Computed values

1. Ca₃N₆YZr₂ (C2/m, no. 12), (010) surface, thickness t = 15.1 Å: PET-MAD-S 1.6 (machine-learned potential) specific surface energy 2.19 J/m2
2. GaRh₂Sc₄ (R3̄m, no. 166), (0001) surface, thickness t = 21.8 Å: HISS (remark: doubtful: it includes the strain energy of another functional's geometry) specific surface energy 1.13 J/m2
3. Ir2Co2NiAl5, (110) film, about 8 Å thick ({101} on the underlying tetragonal axes), with Ag for the outermost Al: PBEsol+SOC magnetic moment per atom 0.11 Bohr magnetons per atom
4. PdSiZr (P31m, no. 157): AM05 density of electronic states g(E) within roughly 0.4 eV on either side of the Fermi level 0.503 states/eV per atom
5. FeSeO4 (Pmn21), (100) surface, 11.9 Å film: SevenNet-l3i5 (machine-learned potential) (remark: not the ground state) specific surface energy 0.33 J/m2
6. BaPtO₃ (barium platinate) (P6₃mc, no. 186): LDA (remark: doubtful) electron band mass 1.41 m_e
7. PtRhSi (F4̄3m, no. 216), substitutional iron impurity at the platinum site, 1/8 substitution: r²SCAN density of electronic states g(E) within roughly 0.4 eV on either side of the Fermi level 0.339 states/eV per atom, spin polarisation of the electronic states near the Fermi level -17.22 %, total spin moment ms of the cell 3.416 μ_B, maximum local spin moment 3.050 μ_B
8. La₂OSe₂ (Cmc2₁, no. 36), (100) surface, thickness t = 8.3 Å: r²SCAN EA 2.36 eV